| formula | symmetry | case | functional | remark | specific surface energy [J/m^2] |
|---|---|---|---|---|---|
| Ag2SiTe2Se | Cmc21 | (101) surface | r2SCAN+rVV10 | - | 0.35 |
| Tl3V5O14 | P31m, no. 157 | (10-12)-oriented surface | DFT (r2SCAN) | perhaps lowered by a distortion | 0.33 |